When Cu2MnSnS4 in Aem2 (on the lattice of Cu2HgSnS4) is calculated with PBEsol+DMFT, the max. long-lived d moment (PM state) is 4.468 μB and the max. instantaneous d moment is 4.515 μB.
We ran PBEsol+DMFT on cubic Co4 Cu1 Ta1 in F-43m, #216 and found that its max. long-lived d moment (PM state) is 0.364 μB, its max. instantaneous d moment is 1.468 μB and its QP mass enhancement is 1.613.
When LiLa2RuO6 in P21/c (-2% uniaxial strain along [100]) is calculated with PBEsol+DMFT, the max. long-lived d moment (PM state) is 2.322 μB and the max. instantaneous d moment is 2.644 μB.
We ran PBEsol+DMFT on orthorhombic Fe3 Mn1 Ni3 Pt1 in Imm2, #44 (-1% equibiaxial strain in (001)) and found that its max. long-lived d moment (PM state) is 3.404 μB and its max. instantaneous d moment is 3.602 μB.
When CrIr5As in P4/mmm is calculated with PBEsol+DMFT, the max. long-lived d moment (PM state) is 0.684 μB, the max. instantaneous d moment is 2.110 μB and the QP mass enhancement is 1.347.
When CoPd in P4/nmm is calculated with PBEsol+DMFT, the max. long-lived d moment (PM state) is 1.388 μB, the max. instantaneous d moment is 1.823 μB and the QP mass enhancement is 3.489.
When Pd2AuTe6 in P-31m (-2.4% biaxial strain in the (0001) plane) is calculated with PBEsol+DMFT, the max. long-lived d moment (PM state) is 0.035 μB, the max. instantaneous d moment is 0.813 μB and the QP mass enhancement is 1.014.
We ran PBEsol+DMFT on tetragonal Au1 Nb1 in P4/mmm, #123 and found that its max. long-lived d moment (PM state) is 0.163 μB, its max. instantaneous d moment is 1.763 μB and its QP mass enhancement is 1.132.
When tetragonal Co1 Pt3 in P4/nmm, #129 is calculated with PBEsol+DMFT, the max. long-lived d moment (PM state) is 1.326 μB, the max. instantaneous d moment is 1.808 μB and the QP mass enhancement is 2.486.
We ran PBEsol+DMFT on rhombohedral Ca1 La2 O6 Rh1 in R-3, #148 ((0001) in-plane biaxial strain of -2.25%, no out-of-plane cell relaxation) and found that its max. long-lived d moment (PM state) is 0.792 μB and its max. instantaneous d moment is 1.394 μB.
When rhombohedral Co1 F6 Tl1 in R-3, #148 is calculated with PBEsol+DMFT, the max. long-lived d moment (PM state) is 3.805 μB and the max. instantaneous d moment is 3.829 μB.
When Ni3P2 in P-4m2 is calculated with PBEsol+DMFT, the max. long-lived d moment (PM state) is 0.062 μB, the max. instantaneous d moment is 1.020 μB and the QP mass enhancement is 1.217.